Calculated properties

Formula & Space group & Case & Theory & Result \\
\hline
2H-GaAs & - & element: H & r2SCAN & average binding energy of interstitial H -0.41 eV; volume increase of the H-filled structure relative to the unfilled host 114.8 %; moles of H atoms taken up per mole of host formula units 3 \\
LiCd2InS4 & P2/m & element: H & HSE06+D3 & average binding energy of interstitial H -0.27 eV; volume increase of the H-filled structure relative to the unfilled host 2.7 %; theoretical E$_{g}$ (H-filled) 2.36 eV \\